{"formula": "C14H12N2O8", "sg": "P-1", "xc": "r2SCAN+rVV10", "average Bader charge of C [e]": 0.64, "average Bader charge of H [e]": 0.31, "average Bader charge of O [e]": -1.25, "average Bader charge of N [e]": -1.38}
{"formula": "C5H9LiO2", "sg": "P2_1/c", "xc": "r2SCAN+rVV10", "average Bader charge of Li [e]": 0.90, "average Bader charge of H [e]": 0.01, "average Bader charge of C [e]": 0.35, "average Bader charge of O [e]": -1.36}
{"formula": "SrNi2AsN", "sg": "Cmcm", "xc": "r²SCAN", "average Bader charge of Sr [e]": 1.42, "average Bader charge of Ni [e]": 0.28, "average Bader charge of As [e]": -0.66, "average Bader charge of N [e]": -1.32}
{"formula": "WCr2Ga", "sg": "P4/mmm", "xc": "r²SCAN", "average Bader charge of W [e]": -0.31, "average Bader charge of Cr [e]": 0.35, "average Bader charge of Ga [e]": -0.39}
{"formula": "ZnNi(CN)4", "sg": "P4_2/mcm", "xc": "r²SCAN", "average Bader charge of Zn [e]": 1.39, "average Bader charge of Ni [e]": 0.80, "average Bader charge of C [e]": 0.92, "average Bader charge of N [e]": -1.47}
{"formula": "Pt7BiSb2", "sg": "I4/mmm", "xc": "r²SCAN", "average Bader charge of Pt [e]": -0.44, "average Bader charge of Bi [e]": 1.00, "average Bader charge of Sb [e]": 1.04}
{"formula": "YMg2Rh4Sn", "sg": "R-3m", "xc": "r²SCAN", "average Bader charge of Y [e]": 1.61, "average Bader charge of Mg [e]": 1.58, "average Bader charge of Rh [e]": -1.32, "average Bader charge of Sn [e]": 0.51}
{"formula": "V12Sn3P", "sg": "Pmmm", "xc": "r²SCAN", "average Bader charge of V [e]": 0.44, "average Bader charge of Sn [e]": -1.24, "average Bader charge of P [e]": -1.60}
{"formula": "LaMgCu2Si2", "sg": "P-3m1", "xc": "r²SCAN", "average Bader charge of La [e]": 1.47, "average Bader charge of Mg [e]": 1.62, "average Bader charge of Cu [e]": -0.61, "average Bader charge of Si [e]": -0.93}
{"formula": "Ca3Ir2In3", "sg": "Pnma", "xc": "r²SCAN", "average Bader charge of Ca [e]": 1.38, "average Bader charge of Ir [e]": -1.80, "average Bader charge of In [e]": -0.18}
{"formula": "Ga2Te2Se", "sg": "Cc", "xc": "r2SCAN+rVV10", "average Bader charge of Ga [e]": 0.80, "average Bader charge of Te [e]": -0.44, "average Bader charge of Se [e]": -0.73}
{"formula": "RbZn2(HPO4)(PO4)", "sg": "P-1", "xc": "r²SCAN", "average Bader charge of Rb [e]": 0.91, "average Bader charge of Zn [e]": 1.41, "average Bader charge of H [e]": 0.66, "average Bader charge of P [e]": 3.88, "average Bader charge of O [e]": -1.52}